DFT results

HSE06 ΔSCF on r2SCAN geometries predicts that a Zn atom (neighbours O at 1.93, 1.94, 1.95 and 2.09 Å; nearest metal Zn at 2.68 Å; 3.91 Å from the defect) at interstitial H (charge +1; as a hydroxyl; nearest metals Zn at 2.4 Å, Zn at 2.5 Å, Zn at 2.6 Å, Zn at 2.6 Å and Zn at 2.7 Å) in amorphous In-Zn oxide (In:Zn = 1:5) (remark: not checked against measurements; a learned potential made the glass; includes a lasting rearrangement of the glass; without the cell's charged background, about 0.2 eV higher per unit of positive charge) has a Zn 2p core-level shift (CLS) from the mean Zn binding energy in the pristine film of -0.10 eV.

transition-state theory on ωB97M-V//r2SCAN+rVV10 gives the reaction OH* + pyrrole → NC4H4* + H2O on amorphous Al2O3 with 7.2 OH per nm² (1.11 nm² cell, gas at 10 Pa) (remark: not checked against measurements; one patch of a glass that a learned potential made; other bonds change too; the slab has a lower form) a kB T² d ln k_des/dT for the gaseous product at 250 °C of 0.93 eV and a 250 °C desorption rate constant of the gaseous product, as log10(k/s⁻¹) of 7.4.

optB88-vdW//PBE0-D3(BJ) gives the gas-phase reaction Si3H8 → Si2H6 + SiH2 (remark: not checked against measurements) a 298 K enthalpy of reaction of 227.2 kJ/mol.

r2SCAN predicts that an O atom (bonded to 3 Ga and 1 Zn; to 2 Ga and 1 Zn without the defect; 3.76 Å from the defect) at interstitial H (charge -1; as a hydroxyl; nearest metals Ga at 2.4 Å, Zn at 2.6 Å, In at 3.0 Å, Ga at 3.1 Å and Zn at 3.3 Å) in amorphous In-Ga-Zn-O (In:Ga:Zn = 1:3:2) (remark: not checked against measurements; a learned potential made the glass; metals trap two of the electrons, and in HSE06 such forms are almost never as stable as charge +1; includes a lasting rearrangement of the glass; without the cell's charged background, about 0.2 eV higher per unit of positive charge; with the core hole its sign may differ) has an initial-state contribution to the O 1s binding energy shift from the average over O atoms in the defect-free film of 0.64 eV and an O 1s binding energy shift in the initial-state approximation, relative to the same atom without the defect of 0.33 eV.

HSE06 predicts that N on O's site next to interstitial H in anatase TiO2 (I41/amd) (charge +1, spin 1/2, about Cs symmetry, nucleus: Ti with 5 O at 1.87 to 1.99 Å and 1 N at 2.07 Å, 2.07 Å from the atom with the most spin, mean of 2 alike) (remark: this charge is never the stable one) has a ⁴⁷Ti hyperfine matrix eigenvalue with the smallest absolute value of 2.69 MHz, a ⁴⁷Ti principal hyperfine coupling constant (intermediate in magnitude) of 3.08 MHz, a ⁴⁷Ti principal hyperfine coupling constant (largest in magnitude) of 3.50 MHz and a core-polarization contribution to the ⁴⁷Ti isotropic hyperfine coupling of -1.44 MHz.

RPBE gives Au grown pseudomorphically on Rh(111) (remark: the same calculation in r2SCAN+rVV10 missed its lab check on wetting) a layer 1 addition energy per atom, relative to the equilibrium bulk metal (negative: wets) of -0.27 eV, a film growth energy per atom for monolayer 2, referenced to the relaxed bulk metal of 0.07 eV, a γ(1 ML/substrate) − γ(bare substrate), with μ_metal = E_bulk of -0.67 J m⁻², a first-layer binding energy per atom with respect to isolated gas-phase atoms (positive if bound) of 2.73 eV and an energy per film atom to move the first monolayer from on top of the substrate to just below its top layer of 0.83 eV.

RPBE on r2SCAN geometries gives Li on Ru's site at the coherent twin boundary on (10-11) in hexagonal Ru (#194) (remark: not checked against measurements) a segregation energy E_seg at the fault-plane site with the smaller atomic volume, negative if segregation is favourable of -0.367 eV.

LAK on r2SCAN geometries predicts that an H atom (of a hydroxyl; nearest O at 0.972 and 2.21 Å; its O has Zn at 2.05 Å (which has 4 O), Zn at 2.23 Å (4 O), In at 2.29 Å (6 O), Zn at 2.44 Å (5 O)) at interstitial H (charge +1; as a hydroxyl; nearest metals Zn at 2.4 Å, Zn at 2.6 Å, Zn at 2.6 Å, In at 2.7 Å and Zn at 2.8 Å) in amorphous indium zinc oxide with an atomic In:Zn ratio of 1:2 (remark: such values missed their lab check, which had only other elements; a learned potential made the glass) has a ²H quadrupole coupling constant C_Q of 0.277 MHz and a quadrupolar asymmetry parameter ηQ of 0.03.

HSE06 predicts that substitutional N on an O site with added F near the amorphous Al₂O₃/amorphous InGaZnO₄ interface (2.5 Å into the amorphous InGaZnO4 from interface 1) (remark: one site in one model; this method missed its lab check) has an isotropic part of the 14N hyperfine tensor at the atom with the largest spin, charge state -1 of 24.9 MHz.

r2SCAN ΔSCF on r2SCAN+rVV10 geometries gives an O atom (in a molecule with no bond to the surface; bonded to H and C; donating an H bond to O) of intact adsorbed hexafluoroacetylacetone (enol) on amorphous SiO₂ surface with OH at an areal density of 4.1 nm⁻² (coverage 0.69 per nm²) (remark: its lab check passed, but had no case like this; one small patch, and a learned potential made the glass; the surface is metastable, as it has a lower form) a binding energy Eb of the oxygen 1s level with respect to the vacuum level of the surface without adsorbates (calibrated to one measured line) of 539.98 eV, a ΔBE(O 1s) vs. the substrate peak of 1.78 eV, an initial-state contribution to the substrate-referenced oxygen 1s binding-energy shift of 1.67 eV and a relaxation contribution to the O 1s chemical shift with respect to the substrate peak of 0.11 eV.

HSE06 on r2SCAN+rVV10 geometries gives a substrate-free ZrO₂ film with a thickness of 6 cation layers, cut parallel to the (010) plane of the polar Pca21 crystal (polar axis c, at +3% biaxial strain, bare) (remark: this method missed its lab check; it may have no barrier to the lower form; only metastable; the k-mesh can miss a band edge) an ionisation energy from the bulk band edge (mean of both faces) of 8.63 eV.

HSE06 gives a Ni atom occupying a Hf lattice site (Ni_Hf) in monoclinic HfO₂ (#14) (net spin 1 μB at charge -1 and 2 μB at charge -2) (remark: the spin is unsure; such values missed their lab check) a photoluminescence linewidth at 0 K for recombination of a conduction-band electron with the defect in charge state -1 of 0.61 eV.

PBE0-D3(BJ) predicts that gaseous MoF has a molecular dipole moment of 3.45 D, a highest occupied molecular orbital (HOMO) energy of -5.86 eV, a computed E_gap (HOMO-LUMO) of 3.68 eV, a zero-point correction of 3.7 kJ/mol, a S° at T = 298 K of 247 J/(mol K) and a calculated harmonic wavenumber of the strongest IR absorption band of 623 cm^-1.

rev-vdW-DF2 predicts that AlCl₃ adsorbed on a bare NiAl(110) slab (coverage 1.08 per nm², intact) has a minimum Al-Ni distance between adsorbate Al and surface Ni of 2.34 Å.

LAK on r2SCAN geometries predicts that a Zn atom (neighbours O at 1.91, 1.91 and 1.93 Å; nearest metal Zn at 2.91 Å; 2.23 Å from the defect) at an O vacancy (charge +1; the missing O was bonded to 2 Ga and 1 Zn; nearest metals Ga at 1.8 Å, Zn at 2.2 Å, Ga at 2.9 Å, Zn at 2.9 Å and Ga at 3.2 Å) in amorphous gallium zinc oxide with an atomic Ga:Zn ratio of 1:1 (remark: a learned potential made the glass; this form is never the stable one in HSE06) has a local s spin magnetization inside the PAW sphere of 0.005 electrons, a spin-up minus spin-down p occupancy of the atom's PAW sphere of 0.011 electrons and a local d spin magnetization in the PAW sphere of 0.014 electrons.

transition-state theory on optB88-vdW//r2SCAN+rVV10 predicts that Si3H8 adsorbed on amorphous Si₃N₄ with 4.3 NH₂ and 4.3 NH per 100 Å² of surface (1.16 nm² cell, gas at 10 Pa) (remark: not checked against measurements; one patch of a glass that a learned potential made; the slab has a lower form) has a log10 of the fractional coverage of physisorbed or chemisorbed intact molecules in equilibrium with the gas at 250 °C, not counting reactions of -7.0.

r2SCAN-D4//ωB97X-D3(BJ) predicts that the gas-phase dissociation CH2=C=O → CH2C + O (parent molecule: ketene) (remark: not checked against measurements) has a D_0 of 7.61 eV.

r2SCAN + T-matrix and Boltzmann transport gives Be on Al's site in zinc-blende AlAs (F-43m) (charge -1, no free-carrier scattering, 1e20 defects/cm³) (remark: this method missed its lab check on dopants that give free carriers; the defect's scattering is probably a little low) a κL (300 K, defect IFC perturbation only) of 87.7 W/mK.

LAK on r2SCAN geometries gives a Zn atom (bonded to 5 O; 3.16 Å from the defect) at interstitial H (charge -1; as H on metal; nearest metals Ga at 1.6 Å, Zn at 1.8 Å, Zn at 2.9 Å, Zn at 3.2 Å and Zn at 3.3 Å) in InGaZnO₄ in the amorphous phase (remark: such values missed their lab check; a learned potential made the glass; the structure isn't a minimum in HSE06; usually not the lowest form at this charge) a ⁶⁷Zn quadrupole coupling C_Q (eQV_zz/h) of -18.8 MHz.

PBEsol gives wurtzite AlN co-doped with Mg (8.33% of cation sites) and Si (8.33% of cation sites) ((0001) film at -3% biaxial strain, one quasi-random Al40Mg4Si4N48 cell, single domain) (remark: the same calculation in r2SCAN+rVV10 missed its lab check) a d33,f (clamped film, out-of-plane) of 2.50 pm/V.

ωB97M-V//PBE0-D3(BJ) gives the gas-phase reaction Y(iPr)3 → Y(iPr)2 + iPr (remark: not checked against measurements) a ΔH_diss(298 K) of the bond of 256.3 kJ/mol, a ΔGr at 298 K and 1 bar of 203 kJ/mol, a ΔGr at 500 K and 1 bar of 164 kJ/mol and a ΔGr at 700 K and 1 bar of 126 kJ/mol.

B3LYP-D4/C-PCM gives the first transition state in the aqueous cleavage of the Si-O bond of Si(OH)3-OSiH3 (a cluster model of SiO2) by OH⁻ (2 further explicit waters, etchant at 1 mol/L, associative path; at this point: Si-O forms) a Si-O bond distance (bond to the leaving group) of 1.670 Å, an imaginary frequency (absolute value) of 195 cm^-1, a forming Si–O bond distance of 2.368 Å and an angle between the forming bond and the leaving-group bond of 177 degrees.

HSE06 gives the Ge–Cr complex (Ge_Si–Crᵢ) in diamond cubic Si (#227) (charge +1, spin 5/2, about C2v symmetry, nucleus: Cr with 9 Si at 2.47 to 2.76 Å and 1 Ge at 2.78 Å, part of the defect and with the most spin) a Voronoi atomic spin population ρ of 3.982 electrons, an integrated s spin density inside the atomic PAW sphere of 0.033 electrons, a site-projected net spin of p character (PAW sphere) of 0.038 electrons and a d-projected spin magnetization within the atom's PAW sphere of 3.732 electrons.

HSE06 on r2SCAN+rVV10 geometries gives W-for-Hf substitution at the (010)-plane 180° ferroelectric domain wall in o-phase (Pca2_1) HfO₂ (with the tetragonal pattern kept and the polar layers in register, charge +2, defect at (0, 0, 0) of the non-polar parent's cell, one defect per 53 Å² of wall, wall moving with oxygen staying in its cation tetrahedron) (remark: not checked against measurements; uncorrected for its images' field, which can attract the wall) an activation energy of the single wall step that crosses the defect, taken in the easier direction of 0.447 eV, an energy barrier for the DW to step through the point defect, hard direction of motion of 0.785 eV, a highest overall energy barrier for domain-wall motion past the defect in the easier direction of 0.966 eV and an overall barrier to wall passage through the defect, higher-barrier direction of 0.967 eV.

CCSD(T)//ωB97X-D3(BJ) gives the gas-phase ion-pair formation e⁻ + Si(vinyl)F3 → Si(vinyl)F2⁺ + F⁻ + e⁻ (remark: not checked against measurements) a thermochemical threshold at 0 K of 11.19 eV.

rev-vdW-DF2 gives NH₂ on δ-Ni₂Si(100), Ni-terminated, in the b < a < c axis setting a nearest surface Si distance from adsorbate N of 1.83 Å, a nearest surface Ni distance from adsorbate N of 1.99 Å and an adsorbate N–H bond length of 1.02 Å.

RPBE on rescaled r2SCAN geometries predicts that interstitial Cl in TaN (P-62m) (most stable site, Cl taken from HCl with release of H2) (remark: not checked against measurements; the small cell strains the interstitial, raising its energy) has a heat of solution without zero-point correction of 7.72 eV and an impurity solution energy after r2SCAN zero-point correction of 7.75 eV.

r2SCAN gives an O atom (bonded to 1 Ga and 2 Zn; to 1 Ga and 3 Zn without the defect; 3.43 Å from the defect) at an O vacancy (charge 0; the missing O was bonded to 1 In, 1 Ga and 2 Zn; nearest metals Zn at 1.6 Å, In at 1.9 Å, Zn at 2.3 Å, Ga at 2.5 Å and Zn at 3.2 Å) in amorphous In-Ga-Zn-O (In:Ga:Zn = 1:1:2) (remark: not checked against measurements; a learned potential made the glass; it may ionize in a larger cell; includes a lasting rearrangement of the glass; with the core hole its sign may differ) an initial-state contribution to the O 1s binding energy shift from the average over O atoms in the defect-free film of -0.07 eV and an O 1s binding energy shift in the initial-state approximation, relative to the same atom without the defect of -0.52 eV.

HSE06 gives the C–vacancy complex (C_Si–V_Si) in zinc-blende SiGe (#216) (an ordered alloy, charge +1, spin 1/2, about Cs symmetry, nucleus: Si with 4 Ge at 2.39 to 2.44 Å, 5.63 Å from the atom with the most spin) (remark: sensitive to the k-mesh) a Voronoi atomic spin population ρ of 0.020 electrons, an integrated s spin density inside the atomic PAW sphere of 0.002 electrons and a site-projected net spin of p character (PAW sphere) of 0.008 electrons.

r2SCAN+rVV10 gives Cu/Cu(1 ML)/Ir(111) with the overlayer pseudomorphic, single adatom (remark: not checked against measurements; the added element's arrangement is assumed) a hopping barrier along the easiest diffusion direction of 0.105 eV.

ωB97X-D3(BJ) predicts that the gas-phase ligand-exchange reaction MoO₂F₂ + Si₂H₆ → MoH(O)₂F + SiH₃SiH₂F has a ΔS_rxn at 298 K and 1 bar of 23.7 J/(mol K) and a change in zero-point energy on reaction of 0.3 kJ/mol.

r2SCAN gives Sc substituting for Al at the Σ5 (210)[001] symmetric tilt grain boundary in L12 Al3Sc (0.89 solute atoms per nm²) a d_min(Sc-Al) of 2.82 Å, a shortest scandium-scandium distance of 3.03 Å and an expansion normal to the boundary relative to the clean boundary of 0.05 Å.